Calculated properties

According to r2SCAN, rhombohedral Sc-Ni-In compound Sc3Ni8In in R3m has a reflectance (450 nm) of 54 %, a reflectance (550 nm) of 56 %, a reflectance (633 nm) of 62 % and a reflectance (650 nm) of 64 %.
According to r²SCAN+rVV10, C2H18MgN2O12S2 in P-1 has a field gradient Vzz (N) of 2.63 ×10²¹ V/m², a field gradient's asymmetry (N) of 0.28, a quadrupole coupling size (N) of 1.30 MHz, a highest NQR line (N) of 1.06 MHz, a field gradient Vzz (Mg) of 0.39 ×10²¹ V/m² and a field gradient's asymmetry (Mg) of 0.99.